DFT results

We ran r2SCAN+rVV10 on GeLi2Te4Tl2 (space group No. 42) and found that its average volume per atom is 29.1 Å^3/atom.
When Cs2W3O9(TeO3) (space group P63) is calculated with r2SCAN+rVV10, the bulk modulus B_0 is 64 GPa.
When MoN4Zn3 (space group No. 31) is calculated with r2SCAN, the volumetric mass density is 5.96 g/cc, the formation energy ΔE_cp relative to the most competing phases is -128 meV atom⁻¹ and the cohesive energy (E_coh) is 3.99 eV atom⁻¹.
We ran r2SCAN on Mg2N3Sb (space group No. 12) (temperature: 300, grain: 20) and found that its κ_ph ∥ c (300 K, BTE, r2SCAN) is 13.23 W m⁻¹ K⁻¹.
When N2SiTi3 (space group No. 194) is calculated with PBEsol, the average volume per atom is 11.1 Å^3/atom.
When EuBr2 (space group Pnnm) is calculated with r2SCAN, the computed energy band gap is 1.36 eV.
We ran r2SCAN, with independent particles on Mg2N2Sr (space group No. 164) (gap: own, wavelength: 1310, height: 262) and found that its highest principal refractive index n_max (1310 nm) is 2.40.
We ran r2SCAN on DyNaPb6 (space group No. 123) and found that its volumetric mass density is 10.28 g/cc, its formation energy ΔE_cp relative to the most competing phases is -9 meV atom⁻¹ and its density of states at the Fermi level is 0.23 per eV per atom.
We ran HSE06 on CdAs2O6 (space group P-31m) and found that its computed E_g^dir is 4.64 eV.
We ran r2SCAN on a (100)-oriented surface of garnet-type Cd3Ga2Ge3O12 (remark: may be polar) and found that its E_surf is 1.43 J m⁻².
We ran r2SCAN on the (010) surface of HgZn3Te4 (space group Pmn21) and found that its ionization potential is 5.32 eV.
We ran r2SCAN+U on CaCr3O14P4 (space group No. 14) (remark: the crystal is unstable) and found that its −ΔE_rxn with H2O(s) is 1.50 eV per molecule.